Calculated properties

Within r²SCAN, U2IrC2 (space group I4/mmm, No. 139) is found to have a total magnetic moment per atom of 0.53 μB per atom.
Ba2GeS4 (space group Pnma, No. 62) was studied in DD-r2SCANH with spin-orbit coupling, where its energy by which the lowest direct gap exceeds the band gap with the DD-r2SCANH functional equals 0.00 eV.
Within r²SCAN, Ra2CuWO6 (space group I4/mmm, No. 139) is found to have a total magnetic moment per atom of 0.00 μB per atom.
neptunium diselenide (NpSe2) (space group Immm, No. 71) was studied in r2SCAN+rVV10, where its density equals 8.68 g/cm3, its cohesive energy equals 5.07 eV/atom and its D(EF) equals 0.67 per eV per atom.
KAuSe (space group Cmcm, No. 63) was studied in PBE, where its density equals 5.38 g/cm3, its E_hull (compound itself excluded from the hull) equals -40 meV per atom and its cohesive energy equals 2.93 eV/atom.
Within HSE06, Pb2MnO4 (space group Fmm2) is found to have a band gap narrowing due to parallel spin alignment (HSE06) of 1.08 eV and a FM-state bandgap (HSE06) of 0.00 eV.
Within PBE, HfTiMo (space group Cmcm, No. 63) is found to have an atomic volume of 18.2 Å³/atom.
Within r²SCAN, LiPd2F5 (space group Cc, No. 9) is found to have a calculated electronic band gap of 1.79 eV.
Within HSE06, RbCuHgF6 (space group F-43m, No. 216) is found to have a total magnetic moment per atom of 0.00 μB per atom.
Within r²SCAN, Li7GaSi2 (space group R-3m, No. 166) is found to have an atomic volume of 14.6 Å³/atom.
Within r²SCAN, barium hexafluorohafnate (BaHfF6) (space group P42/mcm, No. 132) is found to have a calculated electronic band gap of 8.22 eV.
Li7BaCa (space group R-3m, No. 166) was studied in r²SCAN, where its calculated electronic band gap equals 0.00 eV.